First-principles data

When HfSSe on HfSe2 with the S plane at the interface (S-Hf-Se upward), midway between AbC AcB and AbC BaC stacking (stacking order: bottom → top, anions: uppercase, in-plane lattices: strained to match) is calculated with r2SCAN+rVV10 (remark: not checked against measurements), the energy relative to AbC AcB stacking is 12.08 meV per unit cell, the interlayer spacing between the facing atomic planes is 3.232 Å and the electrostatic potential step (vacuum above minus below) is -58.3 mV.